According to r²SCAN+rVV10//rev-vdW-DF2, Si/Ti-terminated Ti₅Si₃(0001) with adsorbed cyclo-CH(SiH₂)CHCHCHCH (remark: the same calculation in rev-vdW-DF2 missed its lab check; run without spin, with rev-vdW-DF2's change with spin added; the program warned about an electronic state; some starts fell apart, so it may be short-lived) has a formation energy referenced to gas-phase SiH₄, CH₄ and H₂ of 4.00 eV.

According to r²SCAN+rVV10, one Zn atom on free-standing monolayer 1H-MoS2 with O in place of both S atoms of one column (where it lands, in a periodic sheet of 81 atoms) has a HOMO energy relative to the vacuum level on the atom's side of -5.63 eV and a lowest unoccupied eigenvalue aligned to the electrostatic vacuum potential on the atom's side of -4.54 eV.

At the LAK on r²SCAN geometries level, an H atom (neighbours Ga at 1.62 Å (which has 3 O), Zn at 1.94 Å (3 O); nearest O at 2.70 and 2.74 Å) at an O vacancy holding one H (charge -1; as H on metal; the missing O was bonded to 1 Ga and 3 Zn; nearest metals Ga at 1.8 Å, Zn at 2.1 Å, Zn at 2.2 Å, Zn at 2.8 Å and Zn at 3.2 Å) in amorphous gallium zinc oxide with an atomic Ga:Zn ratio of 1:2 (remark: such values missed their lab check, which had only other elements; a learned potential made the glass; metals trap two of the electrons, and in HSE06 such forms are almost never as stable as charge +1) shows a ²H quadrupole coupling constant C_Q of 0.073 MHz and an electric field gradient asymmetry parameter of 0.18.

At the LAK with a full core hole on r²SCAN geometries level, an O atom (neighbours Zn at 1.91 Å (which has 4 O), Zn at 1.97 Å (5 O), Zn at 2.05 Å (5 O), In at 2.06 Å (5 O)) in amorphous 5:1:6 indium-gallium-zinc oxide (defect-free, quenched sample 5, 1 eV broadening, energy scale calibrated to ZnO's measured peak) (remark: not checked against measurements; a learned potential made the glass) shows an absolute height of the 1st of 2 peaks in the oxygen K-edge absorption spectrum of 0.90 Mb and a maximum cross-section σ_max of O K-edge absorption peak 2 of 2 of 1.01 Mb.

At the transition-state theory on rev-vdW-DF2//r²SCAN+rVV10 level, the etch step (*NH)2(*O)Si(OH) + HCl(g) → (*NH)2SiCl(OH) + *OH (HCl breaking the Si-O back bond) on non-crystalline Si₂N₂O with functional groups at areal densities of 1.7 nm⁻² (NH₂), 3.4 nm⁻² (OH) and 3.4 nm⁻² (NH) (at the Si that starts bonded to O at 1.62, O at 1.66, N at 1.70 and N at 1.73 Å, whose 1.66 Å bond breaks, 1.18 nm² cell) (remark: r2SCAN+rVV10 missed its lab check on barriers; a higher saddle may lie on the way; its edge-sharing tetrahedra may be unusually reactive; one patch of a glass that a learned potential made; one site of one small amorphous model; the saddle covers only a later part of the step; the surface is metastable, as it has a lower form) shows a log10 of the rate of passage through the TS in s⁻¹ per free site from the gas-phase reactant at 1 Torr and 250 °C of -7.5 and a log10 of the rate of passage through the TS in s⁻¹ per free site from the gas-phase reactant at 1 Torr and 600 °C of -3.3.

At the HSE06 level, Au on Si's site next to interstitial Si in diamond cubic Si [Fd-3m] (in its lowest form at each charge) shows a minimum eigenvalue of the elastic dipole tensor P(q = -1), electron chemical potential at the VBM (positive for a defect that expands the host) of 5.4 eV, a second-largest principal value of the elastic dipole tensor Pij at q = -1 with the Fermi level at the valence band edge (positive sign for expansion) of 5.4 eV and a most positive principal value of the elastic dipole tensor for charge state -1, Fermi level pinned at the VBM (positive for an expansive defect) of 16.2 eV.

According to HSE06, an adatom of Cl on free-standing monolayer MoS2 (2H) under 2% biaxial compression has an equilibrium charge state at midgap of 0.00 e, a stable charge state, max. of 1 e and a lowest stable charge state of -1 e.

At the PBEsol level, the band of the antisymmetric N-H stretch of weakly hydrogen-bonded NH2 bonded to Si (7 modes per cell) at the reacting site before the step N-H* + HfI4 → N-HfI3* + HI on β-phase Si₃N₄ (0001) surface with areal densities of 6.0 NH₂/nm² and 6.0 NH/nm² (1.5 nm² cell) (remark: not checked against measurements; rough, from few k-points) shows an absolute IR intensity A per cell (E ∥ surface, both directions summed) of 250 km/mol.

At the r²SCAN+rVV10 level, a neutral C atom on Si's site in clean Si(001)-2×1, strained by +3.0% in its plane (2.51 nm² cell) (remark: a bare dimer is flat rather than buckled in some state; its k-points omit Γ, so the gap may be too wide; on this stretched face a flat dimer may be lower) shows a highest occupied level of the slab (with C in the fourth atomic layer (between the dimer rows), relative to vacuum) of -5.10 eV, a lowest unoccupied level of the slab (with C in the fourth atomic layer (between the dimer rows), relative to vacuum) of -4.85 eV, a highest occupied level of the slab (with C in the fourth atomic layer (under a dimer row), relative to vacuum) of -5.17 eV and a lowest unoccupied level of the slab (with C in the fourth atomic layer (under a dimer row), relative to vacuum) of -4.82 eV.

At the harmonic transition-state theory on RPBE//rev-vdW-DF2 level, the decomposition of surface-bound HCOOH to surface-bound COOH and H on Ir(211) with 1.8 coadsorbed CH₂CHCH₂ per nm² (1.09 nm² cell) (remark: any barrier to entering the layer is left out) shows a log10 of the reactive sticking coefficient at 300 °C, neglecting site blocking by the layer of -3.8.

According to r²SCAN with semicore states, an O atom (bonded to 2 Ga and 1 Zn at 1.87 to 1.96 Å) in amorphous gallium zinc oxide with an atomic Ga:Zn ratio of 5:1 (defect-free, quenched sample 5) (remark: such values missed their lab check; a learned potential made the glass; the sign means little, as η is near 1) has a ¹⁷O quadrupole coupling C_Q (eQV_zz/h) of -3.75 MHz.

According to HSE06, the (Mg_Ga + Ge_Ga) complex in β-Ga₂O₃ [C2/m, monoclinic] (charge +1, spin 1/2, on the Ga site with 4 O at a mean 1.84 Å and the Ga site with 6 O at a mean 2.00 Å, about C1 symmetry, nucleus: O with 2 Ga at 1.90 Å and 1 Mg at 2.10 Å, with the most spin) has a Np↑ − Np↓ in the atom's PAW sphere of 0.486 electrons.